- (010) orthorhombic Sr2MgBiSb surface [Cmc21], Sr termination above Sb: r2SCAN+rVV10 azimuthally averaged tensile surface stress -0.3 N/m
- (001) perovskite LaYO3 surface, 2 O termination above O, from the bulk band edges: HSE electron affinity χ -0.11 eV
- Fe0.25Y0.75Pd3 [Pm-3m], random alloy: r²SCAN volume 16.5 Å³/atom
- (010) monoclinic DyP5 surface [P21/m], P termination above P and P, from the bulk band edges: HSE (remark: 4f levels left out) IP 5.56 eV
- (0001) trigonal Ba3ZnTa2O9 surface [P-3m1], a half layer of Zn termination above Ba, from the bulk band edges: r²SCAN IP 4.62 eV
- (105) tetragonal TlCu6S4 surface [I4/mmm], Cu termination above Cu, Cu and S: r²SCAN azimuthally averaged tensile surface stress 0.0 N/m
- Sr7Zr(BO3)6 [R-3], N on O's site, site 18f at 0.04 0.16 0.38: r2SCAN with HSE06 band edges unpaired electron count at charge +1 0.00, unpaired electron count at charge 0 1, unpaired electron count at charge -1 0.00
- orthorhombic BaB2Se6 [Cmce], Ba vacancy, under the most favorable growth conditions for the defect: r2SCAN with HSE06 band edges (remark: further charges may be stable) defect formation energy ΔH_D,q (q = +1, E_F = E_V) 2.03 eV, defect formation energy ΔH_D,q (q = 0, E_F = E_V) 1.86 eV, defect formation energy ΔH_D,q (q = -2, E_F = E_V) 3.08 eV
- (20-1) monoclinic BaIrO3 surface [C2/m], O (out of BaO3) termination above Ba, O (out of BaO) and IrO2: r²SCAN E_vac − E_F 3.95 eV
- orthorhombic Ba2LaTi3O9 [Cmmm]: r2SCAN+U heat of formation -3.48 eV/atom
- TiGeTe6 [C2/m], self-trapped hole: r2SCAN+rVV10 (remark: no self-trapped carrier was found) E_ST 0.00 eV
- rutile TiO2 [P42/mnm], interstitial As: r2SCAN with HSE06 band edges (remark: further charges may be stable) unpaired electron count at charge +5 0.00, unpaired electron count at charge +1 0.00, unpaired electron count at charge 0 1